DFT results

Ir (iridium) (space group Fm$\bar{3}$m), cleavage through a sheet of Mo on Ir sites in the (111) plane, Γ_Mo = 3.91 nm⁻² (1 per 4 primitive 2D cells), cell charge q = 0, cleaved between atomic planes spaced by 2.22 Å by PBEsol on rescaled r2SCAN geometries (remark: not checked against measurements) -> rigid ΔW$_{sep}$ per Mo atom (doped minus pure crystal) 0.50 eV, critical stress σ$_c$ for rigid cleavage, estimated at the r²SCAN peak-stress opening 45.9 GPa, relative change in cohesive strength vs. the pure crystal (estimated at the r2SCAN peak-stress separation) 2.5 %